Computed values

[PBEsol] BaPd5 in P6/mmm: bulk modulus = 123 GPa
[PET-OMat-S (machine-learned potential)] ZrCu2Ga in Fm-3m: bulk modulus = 124 GPa